{"compound": "IrSi64", "space_group": "R-3m", "system": "element: Ir", "method": "r²SCAN, calibrated", "¹⁹³Ir Mössbauer isomer shift δ [mm/s]": 0.01}